With LAK + Landauer transport, we obtain for interstitial C at an asymmetric Σ33 GB in bcc Mo, 33.6° (-2 -13 5)/(-3 -3 2) (number 40 of 76 candidate sites, most stable first, ranked by a machine-learned force field, solute areal density 0.72 nm⁻²) (remark: the same calculation in r2SCAN missed its lab check on pure metals' clean boundaries) an excess specific resistance relative to the clean boundary of 0.069 fΩ m², an area-normalized resistance of 0.955 fΩ m², a mean reflection coefficient for electrons arriving from the (-2 -13 5) grain of 53.1 %, a mean reflection coefficient for electrons arriving from the (-3 -3 2) grain of 52.6 % and a Landauer conductance divided by cross-sectional area of 0.5531 ×10¹⁵ S/m². With r2SCAN + Landauer transport, we obtain for Zn impurity at the fcc Cu Σ9 (221)[1-10] symmetric tilt GB (substitutional (Cu replaced), solute loading 2.61 atoms per nm²) (remark: this method missed its lab check on pure metals' clean boundaries; may not be converged) an excess specific resistance relative to the clean boundary of -0.001 fΩ m², an area-normalized resistance of 0.249 fΩ m², a mean probability of electron backscattering at the interface of 22.1 % and a Landauer conductance divided by cross-sectional area of 0.8888 ×10¹⁵ S/m². With r2SCAN + Landauer transport, we obtain for O interstitial at the asymmetric 70° (10 -6 -4 1)/(8 -6 -2 -9) grain boundary in hcp Ru (number 100 of 137 candidate sites, most stable first, ranked by a machine-learned force field, solute areal density 0.99 nm⁻²) (remark: this method missed its lab check on pure metals' clean boundaries) an excess specific resistance relative to the clean boundary of 0.067 fΩ m², an area-normalized resistance of 0.827 fΩ m², a mean reflection coefficient for electrons arriving from the (10 -6 -4 1) grain of 53.8 %, a mean reflection coefficient for electrons arriving from the (8 -6 -2 -9) grain of 59.4 % and a Landauer conductance divided by cross-sectional area of 0.6848 ×10¹⁵ S/m².